DFT results

Calculations on rhombohedral InGa4Al3N8 (R3m) with DFT-r2SCAN yield a ΔE_f of -0.9 eV atom⁻¹.

Calculations on monoclinic Cd3Al3Sb3SO2 (Cm) with DFT-PBEsol yield an average DOS within approximately ±0.4 eV of the Fermi level of 0.151 states/eV per atom.

With DFT-HSE06, we obtain for monoclinic MgZnSi2P4 (Cm) a theoretical bandgap energy of 1.1 eV.

With DFT-PBEsol, we obtain for monoclinic RaO2 (C2/m) a ⟨ε_∞⟩ of 3.665 and a mean long-wavelength refractive index of 1.915.

Calculations on orthorhombic Cs2CaTeS (Ima2) with r²SCAN+D3(BJ)-ATM yield a theoretical bandgap energy of 2.8 eV.

With DFT-PBEsol, we obtain for Ga2In2AlN5 (R-3m) an electron band mass of 0.26 m₀.

With r²SCAN+rVV10+SOC, we obtain for trigonal ZrPtS3Te (P3m1) (ε_biax = +1% in the (0001) plane, all other strains zero) a strain energy of 2.353 meV per atom and an average in-plane normal stress (+ tensile, − compressive) of 1.672 GPa.

With PET-OMAD-S (machine-learned potential), we obtain for ZrIrBi (F-43m) (remark: without LO-TO splitting) a highest Γ-point phonon frequency of 175 cm⁻¹.

With DFT-PBEsol, we obtain for tetragonal Ta4AlW5 (P4/mmm) ((001) plane strained biaxially by +0.5%) an average DOS within approximately ±0.2 eV of the Fermi level of 0.701 states/eV per atom, a strain energy of 0.794 meV per atom and an average in-plane normal stress (+ tensile, − compressive) of 1.973 GPa.

Calculations on tetragonal Hg2SnSiAs4 (I-4) ((001) plane strained biaxially by +1%) with DFT-PBEsol yield an average volume per atom of 26 Å^3/atom.

Calculations on triclinic La4LuSc3O12 (P-1) with DFT-HSE06 yield a theoretical bandgap energy of 5.9 eV.

Calculations on trigonal LiRhS2 (P-3m1) with PBEsol+DMFT yield a largest persistent d-electron local moment in the paramagnet of 0.036 μ_B and a maximum equal-time d-shell moment of 1.161 μ_B.

Calculations on tetragonal SrHfPd2 (P4/mmm) with SevenNet-l3i5 (machine-learned potential) yield a C44 of 12.46 GPa, a ν_H of 0.387, a polycrystalline longitudinal elastic wave velocity v_l of 3.369 km/s, a transverse acoustic velocity v_T in polycrystalline form of 1.446 km/s and a Debye temperature from elastic constants of 173.9 K.

Calculations on L12 Pt3Ag (Pm-3m) with LAK (remark: doubtful) yield an average DOS within approximately ±0.2 eV of the Fermi level of 0.947 states/eV per atom.

Calculations on tetragonal Al2GeS (I-42d) ((110) plane strained biaxially by -1%) with DFT (LDA) (remark: without LO-TO splitting) yield a highest Γ-point phonon frequency of 401 cm⁻¹.

Calculations on rhombohedral ZrOHI (R-3m) with DFT (LDA) yield a lowest optical-branch frequency at the BZ center (negative for an imaginary mode) of 58.74 cm⁻¹.